Formula	Space group	System	Method	net spin within the atom's Voronoi cell [electrons]	s contribution to the site's PAW-sphere spin magnetisation [electrons]	Integrated p spin density inside the atomic PAW sphere [electrons]	Atomic d spin population ρ$_d$ (PAW sphere) [electrons]
diamond cubic Si	Fd-3m	interstitial Co, charge +1, spin 1, about Td symmetry, nucleus: Si with 4 Si at 2.35 to 2.39 Å and 1 Co at 2.43 Å, 2.43 Å from the atom with the most spin, mean of 4 alike	HSE06 hybrid DFT	0.033	0.002	0.019	-0.003